Calculated properties

[HSE06 hybrid DFT] 3C-GaP, Tc on Ga's site, in its lowest form at each charge (remark: not checked against measurements): principal value of the isotropic elastic dipole tensor, P, for q = +1 and E_F = E_VBM (positive = expansive) = -0.1 eV
[GGA-PBEsol] Nb [Im-3m], W on Nb's site (remark: a doubtful electronic state; this method missed its lab check): triply degenerate eigenvalue of the elastic dipole tensor (> 0 for dilatation of the crystal) = -2.6 eV